DFT results

We ran r²SCAN+rVV10 on a Pt dopant on a Mg site (Pt_Mg) in rhombohedral magnesium cyanamide (MgCN2) (R-3m) (sublattice concentration 1/16) and found that its substitution energy is 5.74 eV.